* (010) SrCaO4 surface (space group C2/m, #12), 4.7 Å film: HISS ionization potential 5.24 eV